Calculated properties

Ag2Ba2Sr (P4/mbm, tetragonal) by r²SCAN => enthalpy of formation -0.2 eV per atom
Y3Cu2Zn9 (Immm) by r²SCAN => enthalpy of formation -0.3 eV per atom
Ce3Cl3Si (Pm-3m, cubic) by r2SCAN+rVV10 => enthalpy of formation -1.8 eV per atom
CaGaSn2 (I4/mmm) by r²SCAN => enthalpy of formation -0.3 eV per atom
Br3Li6N (Ibca, orthorhombic) by r²SCAN => enthalpy of formation -1.2 eV per atom
S8Ta4Zr (P6_3/mmc, hexagonal) by r²SCAN => enthalpy of formation -1.4 eV per atom
Pd6VZr (P4/mmm, tetragonal) by r²SCAN => enthalpy of formation -0.6 eV per atom
Br2Cu2O5Te2 (P-4, tetragonal) by r2SCAN+U => enthalpy of formation -0.9 eV per atom
Al2O5Si (Pm, monoclinic) by r²SCAN => enthalpy of formation -3.1 eV per atom [observed: Al2O5Si (sillimanite, Pnma): formation enthalpy -2587.8 kJ/mol (298 K)]
B12H12Rb2 (Fm-3, cubic) by r²SCAN => enthalpy of formation -0.4 eV per atom
C14H20BClFeOSn (P-1, triclinic) by r2SCAN+rVV10 => enthalpy of formation -0.2 eV per atom
AgLa2MnSe5 (Cmcm, orthorhombic) by r²SCAN => enthalpy of formation -1.5 eV per atom